DFT results

hybrid DFT (HSE06) predicts that a film, in (110) orientation, of CaScZnGa (thickness ~7 Å, Mg replacing the outermost Ca atoms) has a density of states within about 0.2 eV of the Fermi level of 0.414 states/eV per atom.
BEEF-vdW predicts that a neutral Y vacancy (15-fold site) in Y5AgZn2 (space group Fmmm, orthorhombic) (simulation box of 32 atoms) has a density of states within about 0.4 eV of the Fermi level of 1.244 states/eV per atom.
DFT (r2SCAN) predicts that the (100) surface of Mg3PdCu (space group Cmcm) (6.7 Å film) has a work function of 3.95 eV.
DFT (PBEsol) gives neutral antisite Pt on the Cr sublattice in CrCoPt2 (space group P4/mmm, tetragonal) (simulation box of 32 atoms) (remark: doubtful) a density of states within about 0.4 eV of the Fermi level of 1.085 states/eV per atom, a spin polarisation near the Fermi level of 69.87 %, a net spin moment of the cell of 4.21 μB and a largest spin moment on one atom of 2.611 μB.
MACE-MPA-0 (machine-learned potential) predicts that Se-site S (site 2 of 2) in Ge3Se2Te (space group P3m1, trigonal) (sublattice concentration 1/8) (remark: doubtful: it includes the strain energy of another functional's geometry) has a substitution energy of 0.07 eV.
DFT (LDA) predicts that the (110) surface of NbCu2Zn3 (space group P4/mmm) (6.0 Å film) (remark: doubtful: it includes the strain energy of another functional's geometry) has a surface energy of 2.31 J/m².
PET-OMat-S+D3(BJ) (machine-learned potential) gives SrScAgTe2Se (space group Cmc21, orthorhombic) a formation energy of -1.20 eV per atom.
DFT (r2SCAN) predicts that a film, in (111) orientation, of Mn3Rh (thickness ~8 Å, Fe replacing the outermost Mn atoms) (remark: doubtful: the cells may be in different spin or electronic states, so their differences needn't come from the stated change) has a magnetic moment of 2.38 μB per atom.
DFT (PBEsol) predicts that the (10-10) surface of ScZr2N3 (space group P-3m1, trigonal) (5.5-Å-thick slab) has a density of states within about 0.2 eV of the Fermi level of 0.630 states/eV per atom.
rVV10 predicts that HgPH3 (space group P21/m, monoclinic) has an onset of strong absorption (10 per μm) of 2.545 eV, a reflectance at 589 nm of 21.08 %, a refractive index at 589 nm of 2.698, an extinction coefficient at 589 nm of 0.000, a refractive index at 193 nm of 1.552 and an extinction coefficient at 193 nm of 0.806.
CHGNet 0.3.0 (machine-learned potential) predicts that Ti2NbVO8 (space group Imm2, orthorhombic) has a lowest optical phonon at the zone centre (negative if imaginary) of -83.67 cm⁻¹.
DFT (PBEsol) predicts that Cl-site Se (next to 2 Mn) in Fr2MnCl4 (space group I4/mmm, tetragonal) (sublattice concentration 1/16) (remark: doubtful) has a net spin moment of the cell of 0.000 μB and a largest spin moment on one atom of 4.347 μB.